DFT results

Mg3Be8Al6Ge2N16 (space group P-3m1)
functional: r2SCAN meta-GGA
volume: 9.2 Å³ per atom

Ag<sub>2</sub>CdGeSe<sub>2</sub>S<sub>2</sub> (space group Fmm2, #42)
functional: r2SCAN meta-GGA
volume: 24.7 Å³ per atom

ScCoC (space group P4<sub>2</sub>/mmc, #131)
functional: r2SCAN meta-GGA
volume: 13.0 Å³ per atom

CsTa₂Se₄ (space group P6̄m2)
functional: r2SCAN meta-GGA
volume: 27.7 Å³ per atom

Pb<sub>4</sub>O<sub>3</sub>Br<sub>2</sub> (space group Ccce, #68)
functional: HSE06+D3
volume: 22.9 Å³ per atom

Mg2NiF6 (space group P42/mnm)
functional: r2SCAN meta-GGA
volume: 10.9 Å³ per atom

Si<sub>3</sub>O<sub>6</sub>S (space group P2<sub>1</sub>, #4)
functional: r2SCAN meta-GGA
volume: 16.8 Å³ per atom

Ni<sub>13</sub>RuO<sub>14</sub> (space group R-3, #148)
functional: r2SCAN+U
volume: 9.3 Å³ per atom